Calculated properties

formula; symmetry; case; functional; remark; integrated spin magnetization in the atom's Voronoi volume [electrons]
HfO2; Pca21; Al on Hf's site next to a vacancy of O, charge 0, spin 1/2, on the O site with 4 Hf at a mean 2.18 Å, about C1 symmetry, nucleus: Hf with 7 O at 2.06 to 2.25 Å, 3.75 Å from the atom with the most spin; r²SCAN on HSE06 geometries; the electron may be partly the host's own; 0.005